[r2SCAN with spin–orbit coupling] RbNaNiP2 (Cmcm): SOC-induced valence-band spin splitting = 0.00 meV, valence-band linear Rashba/Dresselhaus spin-splitting coefficient = 0.00 eV Å, conduction-band spin splitting = 0.00 meV, conduction-band spin-splitting coefficient α = 0.00 eV Å
[r2SCAN with spin–orbit coupling] URaSi2O8 (Cmcm, no. 63): SOC-induced valence-band spin splitting = 0.00 meV, valence-band linear Rashba/Dresselhaus spin-splitting coefficient = 0.00 eV Å, conduction-band spin splitting = 0.00 meV, conduction-band spin-splitting coefficient α = 0.00 eV Å
[r2SCAN with spin–orbit coupling] TlK2RbBr6 (R3, no. 146): SOC-induced valence-band spin splitting = 24 meV, valence-band linear Rashba/Dresselhaus spin-splitting coefficient = 0.16 eV Å, conduction-band spin splitting = 0.00 meV
[r2SCAN with spin–orbit coupling] PtCdLa2O6 (P2_1/c, no. 14): SOC-induced valence-band spin splitting = 0.00 meV, valence-band linear Rashba/Dresselhaus spin-splitting coefficient = 0.00 eV Å, conduction-band spin splitting = 0.00 meV, conduction-band spin-splitting coefficient α = 0.00 eV Å
[r2SCAN with spin–orbit coupling] BaSiB2O6 (R-3, no. 148): SOC-induced valence-band spin splitting = 0.00 meV, valence-band linear Rashba/Dresselhaus spin-splitting coefficient = 0.00 eV Å, conduction-band spin splitting = 0.00 meV, conduction-band spin-splitting coefficient α = 0.00 eV Å
[r2SCAN with spin–orbit coupling] GaCaSb (Pnma, no. 62): SOC-induced valence-band spin splitting = 0.00 meV, valence-band linear Rashba/Dresselhaus spin-splitting coefficient = 0.00 eV Å, conduction-band spin splitting = 0.00 meV, conduction-band spin-splitting coefficient α = 0.00 eV Å
[r2SCAN with spin–orbit coupling] Au3Rb3Sb2 (R-3m, no. 166): SOC-induced valence-band spin splitting = 0.00 meV, valence-band linear Rashba/Dresselhaus spin-splitting coefficient = 0.00 eV Å, conduction-band spin splitting = 0.00 meV, conduction-band spin-splitting coefficient α = 0.00 eV Å
[r2SCAN with spin–orbit coupling] C12H19BiN2O4S (Pc, no. 7): SOC-induced valence-band spin splitting = 0.00 meV, conduction-band spin splitting = 42 meV, conduction-band spin-splitting coefficient α = 0.23 eV Å
[r2SCAN with spin–orbit coupling] K2SnB2O6 (R-3m, no. 166): SOC-induced valence-band spin splitting = 0.00 meV, valence-band linear Rashba/Dresselhaus spin-splitting coefficient = 0.00 eV Å, conduction-band spin splitting = 0.00 meV, conduction-band spin-splitting coefficient α = 0.00 eV Å
[r2SCAN with spin–orbit coupling] BiSr2Fr2Sb (P4mm, no. 99): SOC-induced valence-band spin splitting = 63 meV, valence-band linear Rashba/Dresselhaus spin-splitting coefficient = 0.40 eV Å, conduction-band spin splitting = 0.00 meV
[r2SCAN with spin–orbit coupling] LiCs2AsO4 (Cmc2_1, no. 36): SOC-induced valence-band spin splitting = 3 meV, conduction-band spin splitting = 0.00 meV
[r2SCAN with spin–orbit coupling] BaCl2·H2O (Pnma, no. 62): SOC-induced valence-band spin splitting = 0.00 meV, valence-band linear Rashba/Dresselhaus spin-splitting coefficient = 0.00 eV Å, conduction-band spin splitting = 0.00 meV, conduction-band spin-splitting coefficient α = 0.00 eV Å
[r2SCAN with spin–orbit coupling] CuSe2Cl (P21/c): SOC-induced valence-band spin splitting = 0.00 meV, valence-band linear Rashba/Dresselhaus spin-splitting coefficient = 0.00 eV Å, conduction-band spin splitting = 0.00 meV, conduction-band spin-splitting coefficient α = 0.00 eV Å
[r2SCAN with spin–orbit coupling] CaTe2O5 (P2_1/c, no. 14): SOC-induced valence-band spin splitting = 0.00 meV, valence-band linear Rashba/Dresselhaus spin-splitting coefficient = 0.00 eV Å, conduction-band spin splitting = 0.00 meV, conduction-band spin-splitting coefficient α = 0.00 eV Å
[r2SCAN with spin–orbit coupling] LiAlAs2O7 (C2): SOC-induced valence-band spin splitting = 1 meV, conduction-band spin splitting = 0.00 meV
[r2SCAN with spin–orbit coupling] Pd2GeO6 (Pnnm, no. 58): SOC-induced valence-band spin splitting = 0.00 meV, valence-band linear Rashba/Dresselhaus spin-splitting coefficient = 0.00 eV Å, conduction-band spin splitting = 0.00 meV, conduction-band spin-splitting coefficient α = 0.00 eV Å
[r2SCAN with spin–orbit coupling] InLaBa2Te4 (P2/m, no. 10): SOC-induced valence-band spin splitting = 0.00 meV, valence-band linear Rashba/Dresselhaus spin-splitting coefficient = 0.00 eV Å, conduction-band spin splitting = 0.00 meV, conduction-band spin-splitting coefficient α = 0.00 eV Å
[r2SCAN with spin–orbit coupling] AgNa3O2 (Ibam, no. 72): SOC-induced valence-band spin splitting = 0.00 meV, valence-band linear Rashba/Dresselhaus spin-splitting coefficient = 0.00 eV Å, conduction-band spin splitting = 0.00 meV, conduction-band spin-splitting coefficient α = 0.00 eV Å
[r2SCAN with spin–orbit coupling] C9H6N2S (P-1, no. 2): SOC-induced valence-band spin splitting = 0.00 meV, valence-band linear Rashba/Dresselhaus spin-splitting coefficient = 0.00 eV Å, conduction-band spin splitting = 0.00 meV, conduction-band spin-splitting coefficient α = 0.00 eV Å
[r2SCAN with spin–orbit coupling] LiSbSeS (Cc, no. 9): SOC-induced valence-band spin splitting = 210 meV, conduction-band spin splitting = 280 meV
[r2SCAN with spin–orbit coupling] SnGe2Se3 (P3m1): SOC-induced valence-band spin splitting = 95 meV, conduction-band spin splitting = 72 meV
[r2SCAN with spin–orbit coupling] Ga2Te2S (Cc, no. 9): SOC-induced valence-band spin splitting = 50 meV, valence-band linear Rashba/Dresselhaus spin-splitting coefficient = 0.49 eV Å, conduction-band spin splitting = 10 meV, conduction-band spin-splitting coefficient α = 0.30 eV Å
[r2SCAN with spin–orbit coupling] C9H13AgBr2N4S (P-1): SOC-induced valence-band spin splitting = 0.00 meV, valence-band linear Rashba/Dresselhaus spin-splitting coefficient = 0.00 eV Å, conduction-band spin splitting = 0.00 meV, conduction-band spin-splitting coefficient α = 0.00 eV Å
[r2SCAN with spin–orbit coupling] LiAg5Br6 (P3m1): SOC-induced valence-band spin splitting = 0.00 meV, conduction-band spin splitting = 0.00 meV
[r2SCAN with spin–orbit coupling] TlH2F10As (P2_1/c, no. 14): SOC-induced valence-band spin splitting = 0.00 meV, valence-band linear Rashba/Dresselhaus spin-splitting coefficient = 0.00 eV Å, conduction-band spin splitting = 0.00 meV, conduction-band spin-splitting coefficient α = 0.00 eV Å
[r2SCAN with spin–orbit coupling] UZnKN3 (P2_1/m, no. 11): SOC-induced valence-band spin splitting = 0.00 meV, valence-band linear Rashba/Dresselhaus spin-splitting coefficient = 0.00 eV Å, conduction-band spin splitting = 0.00 meV, conduction-band spin-splitting coefficient α = 0.00 eV Å
[r2SCAN with spin–orbit coupling] ZrTlNaCl6 (P-31c, no. 163): SOC-induced valence-band spin splitting = 0.00 meV, valence-band linear Rashba/Dresselhaus spin-splitting coefficient = 0.00 eV Å, conduction-band spin splitting = 0.00 meV, conduction-band spin-splitting coefficient α = 0.00 eV Å
[r2SCAN with spin–orbit coupling] (NH3OH)C3H2O2N9 (P1): SOC-induced valence-band spin splitting = 0.00 meV, conduction-band spin splitting = 0.00 meV
[r2SCAN with spin–orbit coupling] C16H18O6 (P-1, no. 2): SOC-induced valence-band spin splitting = 0.00 meV, valence-band linear Rashba/Dresselhaus spin-splitting coefficient = 0.00 eV Å, conduction-band spin splitting = 0.00 meV, conduction-band spin-splitting coefficient α = 0.00 eV Å
[r2SCAN with spin–orbit coupling] CsNaSiH6 (P312): SOC-induced valence-band spin splitting = 1 meV, conduction-band spin splitting = 0.00 meV
[r2SCAN with spin–orbit coupling] Ba2GeTe4 (Ama2): SOC-induced valence-band spin splitting = 0.00 meV, conduction-band spin splitting = 0.00 meV
[r2SCAN with spin–orbit coupling] PdMg2O4 (Imma, no. 74): SOC-induced valence-band spin splitting = 0.00 meV, valence-band linear Rashba/Dresselhaus spin-splitting coefficient = 0.00 eV Å, conduction-band spin splitting = 0.00 meV, conduction-band spin-splitting coefficient α = 0.00 eV Å